## In3Pt12Ge (space group P4/mmm)
r2SCAN results
reflectance (450 nm): 60 %
reflectance (550 nm): 68 %
reflectance (633 nm): 63 %
reflectance (650 nm): 62 %